[rev-vdW-DF2] Q³ α-cristobalite SiO2(101) surface (4.9 SiOH nm⁻²), band of the symmetric Si-C stretch of CH3 bonded to Si (mixed with the symmetric Si-O stretch of O bonded to two Si; one mode per cell) at the reacting site before the step O-SiMe3* + Si2Cl6 → O-Si(SiCl3)Cl2* + SiMe3Cl (earlier: SiMe3(NMe2) binds at O-H and loses NMe2 as HNMe2; SiCl3 = trichlorosilyl), slab model with a cell area of 1.6 nm²: average length of the stretching bonds = 1.871 Å